First-principles data

DLPNO-CCSD(T)/CBS//B3LYP-D4 plus ωB97M-V/SMD solvation with no outer waters and a literature proton hydration energy predicts that [TaO(C2H4NO2)(OH)2(H2O)] = [TaO(C2H4NO2)(OH)3]⁻ + H⁺ in aqueous solution (ligand, in any protonation state: glycinate) (remark: the same calculation in ωB97M-V/SMD missed its lab check; the method's mean absolute error on like measurements is 4.4 log units) has a dissociation constant (pKa, 25 °C) of 7.4.
ωB97M-V/SMD//B3LYP-D4 with no outer waters and a literature proton hydration energy gives the aqueous equilibrium [Ir(NH3)(H2O)5]³⁺ ⇌ [Ir(NH3)(OH)(H2O)4]²⁺ + H⁺ (remark: this method missed its lab check; the method's mean absolute error on like measurements is 4.1 log units) a dissociation constant (pKa, 25 °C) of -3.1 and a Δ_rG⦵(25 °C) of -17.5 kJ mol⁻¹.
ωB97M-V/SMD//B3LYP-D4 with no outer waters and a literature proton hydration energy predicts that [HfF(OH)3(H2O)2] = [HfF(OH)4(H2O)]⁻ + H⁺ in aqueous solution (remark: this method missed its lab check; the method's mean absolute error on like measurements is 4.1 log units) has a dissociation constant (pKa, 25 °C) of 6.9 and a Δ_rG⦵(25 °C) of 39.1 kJ mol⁻¹.
DLPNO-CCSD(T)/CBS//B3LYP-D4 plus ωB97M-V/SMD solvation with no outer waters and a literature proton hydration energy gives the acid dissociation equilibrium C6H13NO4 ⇌ H⁺ + C6H12NO4⁻ in aqueous solution (ligand, in any protonation state: bicinate) (remark: the same calculation in ωB97M-V/SMD missed its lab check; the method's mean absolute error on like measurements is 3.2 log units) a dissociation constant (pKa, 25 °C) of 13.7.